We ran r2SCAN+D3(BJ) on Hg₃SbAs₂P₃ (P31m) and found that its formation energy from the elements is 0.09 eV/atom.

We ran revTPSS on SbTe₅ (P2/m) (+3% isotropic strain within the (001) plane) and found that its electronic DOS in a window of about ±0.2 eV centered on the Fermi energy is 0.473 states/eV per atom.

We ran MACE-MPA-0 (machine-learned potential) on ordered In₀.₅Al₁.₅NAs (Cm) and found that its Debye temperature Θ_D from the average sound velocity is 342.9 K.

We ran PET-OMAD-S+D3(BJ) (machine-learned potential) on ordered AgIn₀.₅Ga₀.₅SeTe (C2) (+1% isotropic strain within the (001) plane) and found that its strain energy is 1.276 meV/atom and its mean in-plane stress (negative in compression) is 0.721 GPa.

We ran optB88-vdW on Sr₂AuP (R3m) and found that its effective mass of electrons is 0.36 m_e.

When ordered La₃Tl₂Al₀.₅Ga₀.₅ (C2/m) is calculated with HSE06, the formation energy from the elements is -0.53 eV/atom.

We ran r²SCAN on ordered Ti₂As₀.₅Sb₀.₅Bi (P2/m) and found that its cell volume per atom is 21.5 A^3/atom.

When D022 TiAl₃ is calculated with r²SCAN, the cell volume per atom is 15.6 A^3/atom.

We ran SCAN+rVV10 on γ-P₃N₅ (uniaxial [100] strain of -2%) and found that its theoretical minimum direct energy gap is 3.859 eV.

When SrZrPt2 (P4/mmm) is calculated with HSE06, the lowest optical phonon frequency at Γ (imaginary shown as negative) is 69.61 1/cm.

When HZnOF (Pnma) is calculated with AM05, the formation energy from the elements is -1.67 eV/atom.

When ordered Hf₃Te₁.₅Se₀.₅ (Amm2) is calculated with r2SCAN+rVV10 (remark: doubtful: it includes the strain energy of another functional's geometry), the formation energy from the elements is -0.79 eV/atom.

We ran r²SCAN on Cu₃PSe₄ (I-42m) (remark: doubtful: the gap is so narrow that the bands may be inverted) and found that its harmonic mean of the directional hole effective masses is 0.159 m_e.

We ran r²SCAN on ordered Mg₀.₅Zn₀.₅Te (Pmn2₁) and found that its average ε_∞ is 6.209 and its polarization-averaged long-wavelength refractive index is 2.492.

When Sc₄S₂TeSeH₄ (C2/m) is calculated with DD-r2SCANH, the theoretical minimum direct energy gap is 1.691 eV.

We ran GGA-PBEsol on ordered NaSn₀.₅Ge₀.₅Cl₃ (R3) and found that its cell volume per atom is 27.6 A^3/atom.